unsupported (-111) nanosheet comprising 6 cationic layers of m-HfO2 (P21/c), bare, doped with 1 N for O and 1 F for O per 44 Å² cell, dopants in the second cation layer | r2SCAN+rVV10 (remark: this method missed its lab check) | dopant E_seg vs. mid-film position (favorable if negative): -0.143 eV per N